HSE06 hybrid DFT gives a Pb$_4$S$_2$SeTe(10$\bar{1}$0) slab (space group R$\bar{3}$m, No. 166) (3.7 Å thick) a theoretical band gap of 1.09 eV.
HSE06 hybrid DFT gives Fe substituting for Cd (Fe$_{Cd}$) in CdCN$_2$ (space group R$\bar{3}$m, No. 166) (1-in-13 replacement) (remark: doubtful: it includes the strain energy of another functional's geometry) a substitutional energy of -0.56 eV.